Crystal & Symmetry & System & Functional & Remark & Result \\
\hline
Hf3GeO8 & I-42m & Lu-for-Hf substitution (8-fold site), 1 in 12 & HSE & doubtful: a hybrid seldom loses a moment, so this one has probably kept a false state from its start & theoretical widest gap near the Fermi level 6.203 eV; theoretical gap between filled and empty levels 0.000 eV; net spin moment of the cell 0.000 μB; largest spin moment on one atom 0.000 μB \\
Y5IrZn4 & P4/mmm & - & GGA-PBEsol & - & elastic constant C33 100.4 GPa; elastic constant C44 49.14 GPa; Poisson's ratio (Hill average) 0.288; longitudinal speed of sound in a polycrystal 4.272 km/s; transverse speed of sound in a polycrystal 2.332 km/s; elastic Debye temperature 279.2 K \\
YGaAl6N8 & P-42m & Ca substituting for Y, 1 in 4 & HSE & doubtful: it includes the strain energy of another functional's geometry & substitution energy 3.7 eV \\
Sn3O4 & Pbam & (100)-oriented surface, 7.3 Å film & vdW-DF-C09 & doubtful: it includes the strain energy of another functional's geometry & surface energy 0.5 J/m2 \\
Ag4GeSb3Te8 & R-3m & neutral Ag vacancy defect (site 2 of 2), 32-atom cell, from the pure elements & r²SCAN & - & defect formation energy 0.0 eV \\
WCrB & Pnma & - & HSE & - & density of states within about 0.4 eV of the Fermi level 0.448 states/eV per atom \\
Sc2GeN & P63/mmc & - & r²SCAN & - & density of states within about 0.2 eV of the Fermi level 0.277 states/eV per atom \\
VZn2Ga & P4/mmm & - & r²SCAN & - & lattice constant a 3.755 Å; lattice constant c 3.884 Å \\
LaPd7As2 & I4/mmm & - & GGA-PBEsol & - & density of states within about 0.2 eV of the Fermi level 0.457 states/eV per atom; shear modulus (Hill average) 36.38 GPa; Young's modulus (Hill average) 100.7 GPa; elastic constant C11 190.9 GPa; elastic constant C12 126.9 GPa; elastic constant C13 114.2 GPa \\
Ti4NbCN4 & I4/mmm & neutral N vacancy defect (next to 6 Ti), 50-atom cell & r2SCAN+SOC & - & density of states within about 0.4 eV of the Fermi level 0.407 states/eV per atom \\
Mg5Zn3 & P63/mcm & - & r2SCAN+SOC & - & density of states within about 0.4 eV of the Fermi level 0.327 states/eV per atom \\
Mg3PdAl3Ge2 & P-62m & (10-10)-oriented surface, 11.7 Å film & HSE & - & density of states within about 0.2 eV of the Fermi level 0.209 states/eV per atom \\